Compound & Symmetry & System & Method & Substitution energy E$_{sub}$ [eV] \\
\hline
CaAg6Ga4 & P-6m2 & Cd substituting for Ga (9-fold site), 1 in 12 & GGA-PBEsol & 0.4 \\
hexagonal Ag1 Gd1 Si1 & P-62m & Y replacing Gd, 1/9 substitution & r²SCAN & -0.2 \\